Calculated properties

We ran r2SCAN+rVV10 on a Ba₂ZnSb₂(110)/CuScS₂(11-20) junction and found that its W_sep is 0.78 J/m^2, its smallest cross-interface atomic separation is 2.63 Å and its interface dipole (ID) is -1.44 eV.
We ran r2SCAN+rVV10 on a silver aluminum selenide (101)/AlInAs₂(100) [zincblende (110)] junction and found that its W_sep is 0.65 J/m^2, its smallest cross-interface atomic separation is 2.43 Å and its interface dipole (ID) is 0.05 eV.
We ran r2SCAN+rVV10 on a copper(100)/scandium nitride (100) junction and found that its smallest cross-interface atomic separation is 2.05 Å and its interface dipole (ID) is 1.31 eV.
When O substituting for As at the TiN(001)/In₀.₅Ga₀.₅As(001) interface (1.44 x 10^14 cm^-2) is calculated with r2SCAN (remark: an idealized interface; this method failed its lab check on Si and Ge), the site energy when replacing arsenic in the interior of In₀.₅Ga₀.₅As, with the main interface site taken as zero is 1.63 eV, the energy at the As site in the seventh atomic layer of In₀.₅Ga₀.₅As relative to the main interface site is 1.54 eV, the energy relative to the main interface site (As site, third atomic layer of In₀.₅Ga₀.₅As) is 0.92 eV and the relative energy E_rel at the arsenic site in the 1st atomic plane of In₀.₅Ga₀.₅As (main interface site taken as zero) is 0.00 eV.
When a nickel monoaluminide (110) coating on sodium fluoride (001) (rock salt type) is calculated with r2SCAN+rVV10 with HSE06 band edges, the n-type SBH is 3.10 eV.
We ran HSE06+SOC on the InGaN (In content 12.5%)/gallium nitride heterojunction, coherently strained to (0001)-oriented GaN and found that its conduction band offset ΔEc (positive if lower in In₀.₁₂₅Ga₀.₈₇₅N) is 0.340 eV, its theoretical bandgap of In₀.₁₂₅Ga₀.₈₇₅N is 2.746 eV and its theoretical bandgap of GaN is 3.223 eV.
When terbium monotelluride (100) on a tetragonal zirconia(101) substrate is calculated with r2SCAN+rVV10 with HSE06 band edges (remark: this method failed a lab check: a barrier's change between two metals on one substrate; 4f levels left out), the n-type SBH is 0.81 eV and the p-type SBH is 4.88 eV.
We ran r2SCAN+rVV10 on a molybdenum phosphide (10-11)/Ti₆Ge₅(010) junction and found that its W_sep is 3.52 J/m^2, its smallest cross-interface atomic separation is 2.35 Å and its contact potential difference Φ(MoP) − Φ(Ti₆Ge₅) is 0.62 eV.
When a cubic cadmium selenide (110)/potassium sulfide (110) junction is calculated with r2SCAN+rVV10, the W_sep is 0.63 J/m^2, the smallest cross-interface atomic separation is 2.52 Å and the interface dipole (ID) is 2.09 eV.
When the silicon(100)/Hf₅Ga₃ interface is calculated with r2SCAN, the interface energy is 0.31 J/m^2.
When Cmcm AgCuS(010) on Fm-3m NaCl(100) is calculated with r2SCAN+rVV10, the W_sep is 0.24 J/m^2, the smallest cross-interface atomic separation is 2.80 Å and the interface dipole (ID) is 0.12 eV.
We ran r2SCAN+rVV10 on a SmSF(001)/hexagonal silicon nitride (10-10) junction and found that its W_sep is 1.37 J/m^2, its smallest cross-interface atomic separation is 2.19 Å and its interface dipole (ID) is 0.28 eV.